Calculated properties

Ba6Ni5O15 (space group R32), Fe on the Ni site (Fe_Ni) (site 3 of 3), 1 of 5 replaced / BLYP / net magnetic moment of the simulation cell (spin only) 4 Bohr magnetons / maximum local spin moment 1.649 Bohr magnetons
InSbS (space group C2/m), freestanding sheet, 1-layer slab / r2SCAN+D4 (remark: doubtful: it includes the strain energy of another functional's geometry) / formation energy per atom -0.38 eV/atom
Ca2CoC2N2 (space group Ibam), Al substituting for Co, 1 in 4 / r2SCAN+rVV10 / substitutional energy 1.83 eV
MoN (space group Pm-3m), O on the N site (O_N), 1 of 12 replaced / DFT-HSE06 / substitutional energy -2.61 eV
(11-20) Sr2Zn2GeSn surface (space group P-6m2), t_film = 6.7 Å / r2SCAN+rVV10 / near-Fermi-level density of states (DOS, window half-width ≈ 0.2 eV) 0.473 states/eV per atom
Cu2Ti3O8 (space group C2/m), Zr on the Ti site (Zr_Ti) (site 1 of 2), 1 of 6 replaced / DFT-PBEsol (remark: not the ground state) / net magnetic moment of the simulation cell (spin only) 3.986 Bohr magnetons / maximum local spin moment 0.588 Bohr magnetons
AgZn4 (space group I4/mmm), neutral Ag vacancy, 25-atom cell / r2SCAN+D3(BJ)-ATM / near-Fermi-level density of states (DOS, window half-width ≈ 0.4 eV) 0.261 states/eV per atom
AgAuTa2S6 (space group C2/m) / DFT-PBEsol / average volume per atom 17.9 Å³/atom
TiSnS4 (space group Pnc2), In substituting for Sn, 1 in 4 / DFT-r2SCAN / lattice constant a 6.242 angstrom / b-axis length 5.533 angstrom / unit-cell parameter c 7.190 angstrom / average distance from the impurity site to the 6 nearest atoms 2.591 angstrom / relative change in volume per atom 0.077 %
LiZrCu4 (space group F-43m) / MS0 / average volume per atom 13.5 Å³/atom
Ca2Pt2GaSn3 (space group Cm), (010) surface, 8.7 Å film / DFT-HSE06 / calculated band gap 0.00 eV
TiSiC2 (space group P-4m2) / DFT-PBEsol / compression modulus 190 GPa
La2Pd4As3Te (space group C222), Pb substituting for As (5-fold site), 1 in 9 / DFT-PBEsol / lattice constant a 6.498 angstrom / b-axis length 6.407 angstrom / unit-cell parameter c 9.846 angstrom / average distance from the impurity site to the 5 nearest atoms 2.782 angstrom / relative change in volume per atom 1.962 %
OsInO4 (space group P21/c) / DFT-HSE06 / maximum local spin moment 2.242 Bohr magnetons
(100) Al3PAs2 surface (space group Cmc2_1), t_film = 11.9 Å / DFT-PBEsol / E_vac − E_CBM 3.96 eV
(010) IrIn surface (space group C2/m), t_film = 8.9 Å / r2SCAN+SOC / near-Fermi-level density of states (DOS, window half-width ≈ 0.2 eV) 0.705 states/eV per atom